DFT results

Formula & System & Theory & Remark & Binding energy E$_{b}$ of the nitrogen 1s level with respect to the vacuum level of the surface without adsorbates (calibrated to one measured line) [eV] & N 1s binding energy shift relative to the substrate peak [eV] & Initial-state contribution to the N 1s core-level shift relative to the substrate peak [eV] & Final-state relaxation term in BE(N 1s) − BE(substrate N 1s) [eV] \\
\hline
β-Si$_{3}$N$_{4}$(0001) (6.0 OH/nm², 6.0 NH/nm²) & surface N atom (bonded to 2 H and 2 Si; donating 2 H bonds to O; 1.3 Å below the adsorbate-free surface's top heavy atom) beside intact adsorbed BF3, adsorption density 0.67 nm⁻² & r²SCAN ΔSCF on r²SCAN+rVV10 geometries & its lab check passed, but had no case like this; the surface is metastable, as it has a lower form; a bond of the surface opens & 405.41 & 2.58 & 1.88 & 0.70 \\